Simulation summary

We ran hybrid DFT (HSE06) on cubic ordered HfAuIn0.75Ga0.25 in P-43m and found that its D_calc is 12.22 g/cm^3, its average nearest-neighbor distance is 2.748 Å, its unit-cell edge length a is 6.386 Å, its mean separation ⟨d⟩ between indium and its 4 closest neighbors is 2.783 Å and its mean separation ⟨d⟩ between gallium and its 4 closest neighbors is 2.712 Å.
We ran DFT (r2SCAN) on trigonal KSrBiBr6 in P312 and found that its D_calc is 3.809 g/cm^3, its average nearest-neighbor distance is 2.948 Å, its unit-cell edge length a is 7.663 Å, its cell length c is 6.988 Å and its ⟨d_NN⟩ (K site, 6-fold coordination) is 3.323 Å.
We ran DFT (r2SCAN) on orthorhombic Cu2ZnGeS2Se2 in Fmm2 and found that its D_calc is 5.035 g/cm^3, its average nearest-neighbor distance is 2.312 Å, its unit-cell edge length a is 7.619 Å, its b lattice parameter is 7.724 Å, its cell length c is 10.92 Å and its ⟨d_NN⟩ (Ge site, 4-fold coordination) is 2.334 Å.
When MoSi2C3 in Imm2 is calculated with DFT (r2SCAN), the D_calc is 4.652 g/cm^3, the average nearest-neighbor distance is 1.903 Å, the unit-cell edge length a is 3.031 Å, the b lattice parameter is 9.630 Å, the cell length c is 4.603 Å and the ⟨d_NN⟩ (Mo site, 4-fold coordination) is 2.080 Å.
We ran DFT (r2SCAN) on trigonal ordered Cs3TeSe0.5S0.5 in P3 and found that its D_calc is 4.038 g/cm^3, its average nearest-neighbor distance is 3.373 Å, its unit-cell edge length a is 9.619 Å, its cell length c is 5.972 Å and its average distance from the Cs site to its first coordination shell is 4.130 Å.
When monoclinic ordered ZnTe0.75Se0.25 in Cm is calculated with DFT (PBEsol), the D_calc is 4.779 g/cm^3, the average nearest-neighbor distance is 2.529 Å, the unit-cell edge length a is 15.14 Å, the b lattice parameter is 4.212 Å, the cell length c is 10.73 Å and the conventional unit cell angle β is 132.7 deg.
We ran hybrid DFT (HSE06) on trigonal TlCu3O2 in P-3m1 and found that its D_calc is 6.614 g/cm^3, its average nearest-neighbor distance is 2.079 Å, its unit-cell edge length a is 5.433 Å and its ⟨d_NN⟩ (Tl site, 18-fold coordination) is 3.403 Å.
We ran DFT (PBEsol) on orthorhombic SmYO2Br2 in Imma and found that its D_calc is 5.843 g/cm^3, its average nearest-neighbor distance is 2.533 Å, its unit-cell edge length a is 5.425 Å, its b lattice parameter is 5.456 Å, its cell length c is 16.55 Å and its mean separation ⟨d⟩ between samarium and its 4 closest neighbors is 2.273 Å.
We ran DFT (PBEsol) on Gd3CoSn in Pm-3m and found that its D_calc is 8.357 g/cm^3, its average nearest-neighbor distance is 2.736 Å, its unit-cell edge length a is 5.053 Å and its ⟨d_NN⟩ (Gd site, 2-fold coordination) is 2.527 Å.
When tetragonal SrRh2SiAs in I4mm is calculated with DFT (r2SCAN), the D_calc is 7.119 g/cm^3, the average nearest-neighbor distance is 2.558 Å, the unit-cell edge length a is 4.129 Å, the cell length c is 10.85 Å and the ⟨d_NN⟩ (Rh site, 4-fold coordination) is 2.426 Å.
We ran hybrid DFT (HSE06) on monoclinic BeHgS2 in Cm and found that its D_calc is 5.909 g/cm^3, its average nearest-neighbor distance is 2.215 Å, its unit-cell edge length a is 12.43 Å, its b lattice parameter is 3.710 Å, its cell length c is 6.744 Å and its conventional unit cell angle β is 98.22 deg.
We ran DFT (r2SCAN) on rhombohedral LiCNS in R3m and found that its D_calc is 1.322 g/cm^3, its average nearest-neighbor distance is 1.476 Å, its unit-cell edge length a is 4.164 Å, its cell length c is 16.32 Å and its average distance from the Li site to its first coordination shell is 1.924 Å.
When CdSn4SeTe4 in I4mm is calculated with DFT (r2SCAN), the D_calc is 6.398 g/cm^3, the average nearest-neighbor distance is 3.034 Å, the unit-cell edge length a is 4.426 Å, the cell length c is 31.17 Å and the ⟨d_NN⟩ (Cd site, 6-fold coordination) is 3.107 Å.
We ran DFT (r2SCAN) on In3GaP3As in Cm and found that its D_calc is 4.846 g/cm^3, its average nearest-neighbor distance is 2.478 Å, its unit-cell edge length a is 13.69 Å, its b lattice parameter is 4.126 Å, its cell length c is 7.167 Å and its conventional unit cell angle β is 99.89 deg.
When VAl in Cmmm is calculated with DFT (r2SCAN), the D_calc is 4.613 g/cm^3, the average nearest-neighbor distance is 2.641 Å, the unit-cell edge length a is 3.557 Å, the b lattice parameter is 3.906 Å, the cell length c is 4.038 Å and the ⟨d_NN⟩ (Al site, 8-fold coordination) is 2.666 Å.
When SrNiAuZn in R3m is calculated with DFT (r2SCAN), the D_calc is 7.896 g/cm^3, the average nearest-neighbor distance is 2.650 Å, the unit-cell edge length a is 4.325 Å, the cell length c is 15.91 Å and the ⟨d_NN⟩ (Au site, 6-fold coordination) is 2.611 Å.
We ran hybrid DFT (HSE06) on tetragonal SnZn4Se5 in I-4m2 and found that its D_calc is 5.019 g/cm^3, its average nearest-neighbor distance is 2.522 Å, its unit-cell edge length a is 4.096 Å, its cell length c is 30.58 Å and its ⟨d_NN⟩ (Sn site, 4-fold coordination) is 2.894 Å.
We ran DFT (r2SCAN) on rhombohedral La4Ga2Al in R-3m and found that its D_calc is 5.783 g/cm^3, its average nearest-neighbor distance is 3.169 Å, its unit-cell edge length a is 5.283 Å, its cell length c is 25.73 Å and its average distance from the La site to its first coordination shell is 3.388 Å.
When B3AlP2Sb2 in P3m1 is calculated with DFT (r2SCAN), the D_calc is 4.425 g/cm^3, the average nearest-neighbor distance is 2.163 Å, the unit-cell edge length a is 3.617 Å, the cell length c is 12.09 Å and the ⟨d_NN⟩ (B site, 4-fold coordination) is 2.208 Å.
When tetragonal Rb2HfCl4Br2 in I4/mmm is calculated with DFT (r2SCAN), the D_calc is 3.849 g/cm^3, the average nearest-neighbor distance is 2.756 Å, the unit-cell edge length a is 7.320 Å, the cell length c is 10.48 Å and the ⟨d_NN⟩ (Hf site, 6-fold coordination) is 2.506 Å.
When tetragonal Ag2CuSi in P4/mmm is calculated with DFT (r2SCAN), the D_calc is 8.323 g/cm^3, the average nearest-neighbor distance is 2.722 Å, the unit-cell edge length a is 3.314 Å, the cell length c is 5.584 Å and the ⟨d_NN⟩ (Ag site, 13-fold coordination) is 2.873 Å.
We ran DFT (PBEsol) on rhombohedral LiBaSrO6I in R3 and found that its D_calc is 5.849 g/cm^3, its average nearest-neighbor distance is 2.088 Å, its unit-cell edge length a is 5.676 Å, its cell length c is 13.88 Å and its ⟨d_NN⟩ (Li site, 9-fold coordination) is 2.573 Å.
We ran DFT (PBEsol) on tetragonal Lu2NBi in P4/nmm and found that its D_calc is 11.22 g/cm^3, its average nearest-neighbor distance is 2.422 Å, its unit-cell edge length a is 4.402 Å, its cell length c is 8.755 Å and its average distance from the Lu site to its first coordination shell is 2.261 Å.
We ran DFT (r2SCAN) on rhombohedral Sc2ZnSiO6 in R3 and found that its D_calc is 4.323 g/cm^3, its average nearest-neighbor distance is 1.872 Å, its unit-cell edge length a is 5.119 Å, its cell length c is 14.18 Å and its ⟨d_NN⟩ (Si site, 6-fold coordination) is 1.816 Å.